DFT results

[r2SCAN+rVV10] wurtzite AlN with Ge on 18.8% of the cation sites and compensating vacancies on 6.25% of the cation sites, stress-free, one quasi-random Al36Ge9N48 cell (remark: this method missed its lab check): thickness-extensional coupling factor squared, k_t² = 6.6 %
[r2SCAN] amorphous InGaZnO4 cooled from the melt at 270 K/ps, O atom (bonded to 1 In and 3 Zn; 3.24 Å from the defect) at an O vacancy (charge 0; the missing O was bonded to 2 Ga and 1 Zn; nearest metals Zn at 1.6 Å, Ga at 1.8 Å, Ga at 1.8 Å, Zn at 3.2 Å and In at 3.4 Å) (remark: not checked against measurements; a learned potential made the glass; with the core hole its sign may differ): O 1s binding energy shift in the initial-state approximation, relative to the O mean in the pristine film = 0.38 eV, initial-state O 1s core-level binding energy shift relative to the same atom in the defect-free structure = 0.06 eV
[PBEsol ΔSCF on r2SCAN+rVV10 geometries] (110) surface of molybdenum with a 2×1 superstructure of oxygen in threefold hollows at half-monolayer coverage, Ru atom (in O4Ru; bonded to 4 O, and to 2 Mo of the surface) of reacted RuO4 (split into O3Ru (on Mo) and O (on Mo)), surface concentration Γ = 0.89 nm⁻² (remark: not checked against measurements; other products may be lower; less sure for a transition metal in a compound): Ru 3d5/2 BE shift from Ru with 4 bonded O neighbors in RuO4 vapor (WF of the adsorbate-free surface added) = -8.86 eV
[DD-PBE0 on HSE06 geometries] low quartz (silicon(IV) oxide), H_i-H_i pair, charge -1, spin 1/2, about C2 symmetry, nucleus: O with 2 Si at 1.58 to 1.69 Å, 2.61 Å from the atom with the most spin, mean of 2 alike (remark: this charge is never the stable one): isotropic hyperfine parameter a for ¹⁷O = -7.00 MHz, anisotropic ¹⁷O hyperfine coupling constant b (A∥ = a + 2b) = -3.50 MHz, eQV_zz/h at the ¹⁷O nucleus = -5.48 MHz, integrated spin magnetization in the atom's Voronoi volume = 0.020 electrons
[scalar-relativistic MP2] isolated neutral Li–Tc diatomic system, ΔE = E_pair − ΣE_atom, lowest electronic state identified (remark: not checked against measurements): pair potential V(r) at r = 1.4 Å = 4.600 eV, pair potential V(r) at r = 1.5 Å = 3.037 eV, pair potential V(r) at r = 1.6 Å = 2.029 eV, pair potential V(r) at r = 1.8 Å = 1.052 eV, pair potential V(r) at r = 2 Å = 0.188 eV
[PBE0-D3(BJ)//ωB97X-D3(BJ)] gas-phase dissociative ionization e⁻ + BEt2Cl → BEtCl + C2H5⁺ + 2 e⁻ (remark: not checked against measurements): 0 K thermochemical limit for the reaction = 12.34 eV
[ωB97M-V//r2SCAN+rVV10] Ga(NMe2)3 adsorbed on bare wurtzite ZnO(10-10), non-dissociative adsorption, θ = 0.75 nm⁻² (remark: not checked against measurements; counts from the monomer, though the vapour can be largely dimers): adsorption energy (negative if bound) = -3.47 eV
[r2SCAN+rVV10] clean (111) surface of rhodium, surface Rh atom (bonded to 9 Rh, and to Al of the adsorbate; level with the adsorbate-free surface's top heavy atom; one of 2 alike) beside the adsorbed product of the step AlCl3 → AlCl2* + Cl*, surface concentration Γ = 1.01 nm⁻² (remark: the product may have lower forms): min. Rh-Rh bond distance = 2.62 Å, Rh-Rh bond length (max) = 2.76 Å, Rh(surface)-Al(adsorbate) bond distance = 2.44 Å
[PBEsol on rescaled r2SCAN geometries] OsAl [Pm-3m, #221], F trapped at a vacancy of Al (remark: not checked against measurements; the lone vacancy reconstructs, with one Os atom moved from its own site to a site of Al): common logarithm of the vacancy content per matrix atom that puts half of the F in F–vacancy complexes at 100 °C = -46.0, common logarithm of the vacancy content per matrix atom that puts half of the F in F–vacancy complexes at 400 °C = -25.7, common logarithm of the vacancy content per matrix atom that puts half of the F in F–vacancy complexes at 800 °C = -16.3
[PBEsol + Boltzmann transport with a constant mean free path] CrB-type HfPt, crystal structure from r2SCAN, cell edges a, c, b in order of increasing length (remark: the same calculation in r2SCAN missed its lab check; the lattice has imaginary phonons at 295 K in one or more functionals): initial slope dρ_H/dB of the ordinary Hall resistivity for B ∥ a at 295 K (negative if electron-like) = -2.43 ×10⁻¹⁰ m³/C, low-field ordinary Hall constant at 295 K for a field applied along the b direction (positive if hole-like) = -1.15 ×10⁻¹⁰ m³/C, ordinary Hall coefficient R0 in the low-field limit (T = 295 K, H ∥ c, negative for electrons) = -0.322 ×10⁻¹⁰ m³/C, 295 K ordinary Hall coeff. (low field, avg. over directions, − for electrons, + for holes) = -1.30 ×10⁻¹⁰ m³/C
[optB88-vdW//rev-vdW-DF2] reaction AlCpI2* → AlI2* + (Cp)* on Al-terminated γ-TiAl(110) (remark: the same calculation in rev-vdW-DF2 missed its lab check; no saddle was found on the path): energy of the highest point on the proposed path relative to the adsorbed reactant = 0.61 eV, E_max of the proposed path vs. gas-phase reactant = -1.33 eV
[optB88-vdW//r2SCAN+rVV10] Si(110) at 1 ML H coverage (one H on every top-layer Si), B2H6 adsorbed, 1.25 nm² periodic slab model (remark: not checked against measurements): non-dissociative adsorption energy (negative if bound) = -0.26 eV